DFT results

compound; case; theory; minimum Mo-Ir distance from the solute [Å]; Bader charge of solute Mo [e]; Mo solute Voronoi volume [Å^3]
Mo solute at the Σ3 (111)[1-10] STGB in fcc Ir; most energetically favourable site, 1 impurity atom per 0.77 nm²; DFT-r2SCAN; 2.70; 1.23; 14.0